compound & symmetry & system & method & remark & density of states within about 0.4 eV of the Fermi level [states/eV per atom] \\
\hline
cubic As$_{4}$Pa$_{3}$ & I$\bar{4}$3d, no. 220 & neutral As vacancy, 28-atom cell & DFT (PBEsol) & - & 1.789 \\
tetragonal Mn$_{3}$Ti$_{2}$W & P4/mmm, no. 123 & substitutional Fe impurity at the Mn site (8-fold site), 16.7% Fe & r2SCAN meta-GGA & doubtful: the average over energy may be far from the value at the Fermi level itself, and can even change the other way & 0.540 \\
triclinic Ag$_{2}$GeSn$_{3}$Te$_{6}$ & P$\bar{1}$, no. 2 & neutral Ge antisite on the Te site (next to 2 Ag, 1 Ge and 3 Sn), 36-atom cell & DFT (PBEsol) & - & 0.375 \\
cubic As$_{3}$Yb$_{4}$ & - & neutral As vacancy, 28-atom cell & r2SCAN meta-GGA & - & 0.350 \\